a-SiO2 (4.1 OH/nm²), reaction O-H* + InMe3 → O-InMe2* + CH4 (first ligand exchange), lateral cell size 1.45 nm² by HSE06-D3(BJ)//r²SCAN+rVV10 with a ωB97M-V cluster correction (remark: r2SCAN+rVV10 missed its lab check on barriers; one patch of a glass that a learned potential made) → activation energy from the adsorbed state 0.31 eV, E_TS relative to the separated reactants -0.52 eV, E(TS) − E(adsorbed products) 1.50 eV
Si(100)-(2×1) with two H per dimer, one on each dimer atom, reaction Si-H* + SiCl4 → Si-Cl* + SiHCl3, slab cell with a surface area of 1.18 nm² by HSE06-D3(BJ)//r²SCAN+rVV10 (remark: r2SCAN+rVV10 missed its lab check on barriers) → activation barrier from the adsorbed state 1.56 eV, TS energy relative to separated reactants 1.10 eV